- molybdenum (space group Im-3m), periodically ordered alloy containing 1 Li_Mo per 16 Mo lattice sites, charge-neutral Mo₁₅Li cell with Pm-3m symmetry, uniaxial tensile loading along [100], all other stress components relaxed to zero: r²SCAN separation of the neighboring molybdenum atoms pulled apart most under tensile loading to 0% strain 3.153 Å, separation of the neighboring molybdenum atoms pulled apart most under tensile loading to 1% strain 3.188 Å, separation of the neighboring molybdenum atoms pulled apart most under tensile loading to 2.5% strain 3.240 Å, separation of the neighboring molybdenum atoms pulled apart most under tensile loading to 5% strain 3.329 Å, separation of the neighboring molybdenum atoms pulled apart most under tensile loading to 7.5% strain 3.416 Å, separation of the neighboring molybdenum atoms pulled apart most under tensile loading to 10% strain 3.502 Å